DFT results

OH-covered m-HfO$_2$($\bar{1}$11) (terminal hydroxyls: 2.3 nm⁻², bridging hydroxyls: 2.3 nm⁻²), tricarbonyl(trimethylenemethane)ruthenium adsorbed, 1.31 nm² cell, gas at 10 Pa by transition-state theory on optB88-vdW//r2SCAN+rVV10 (remark: not checked against measurements) -> log10 of the fractional coverage of physisorbed or chemisorbed intact molecules in equilibrium with the gas at 250 °C, not counting reactions -6.0
bare (100) face of TiN, reaction [C2H5S]* + MoCl5 → Cl* + [C2H5S]MoCl4* at a full inhibitor layer of diethyl disulfide (bound by Et2S2 → 2 C2H5S*; 2.8 per nm²), 1.78 nm² cell, gas at 10 Pa by transition-state theory on optB88-vdW//r2SCAN+rVV10 (remark: not checked against measurements; from a constrained structure, not a true saddle; its electronic state is in doubt; the adsorbed precursor is ionized, so this holds only at about one per cell; the product can fall back, so it assumes a further step that takes 1 s; the top may be a constrained point on the way into the layer; with estimated vibrations) -> base-10 logarithm of the per-site net rate in s⁻¹ at 250 °C, assuming no competing reactions -5.7, base-10 logarithm of the per-site net rate in s⁻¹ at 400 °C, assuming no competing reactions -7.6, base-10 logarithm of the per-site net rate in s⁻¹ at 550 °C, assuming no competing reactions -8.9
amorphous SiO$_2$ with 4.1×10¹⁴ OH/cm², reaction RuCpEt(CO)2 → Ru(C5H5)Et(CO)* + CO (RuCpEt(CO)2 = dicarbonyl(cyclopentadienyl)(ethyl)ruthenium) at a full inhibitor layer of acetic acid (bound by AcOH + OH* → C2H3O2* + H2O; 3.4 per nm²), 1.45 nm² cell, gas at 10 Pa by transition-state theory on rev-vdW-DF2//r2SCAN+rVV10 (remark: not checked against measurements; an unconfirmed saddle; one patch of a glass that a learned potential made; the separated products may be too high; the slab has a lower form; with estimated vibrations) -> base-10 logarithm of the per-site net rate in s⁻¹ at 150 °C, assuming no competing reactions -22.3, base-10 logarithm of the per-site net rate in s⁻¹ at 250 °C, assuming no competing reactions -18.3, base-10 logarithm of the per-site net rate in s⁻¹ at 350 °C, assuming no competing reactions -15.5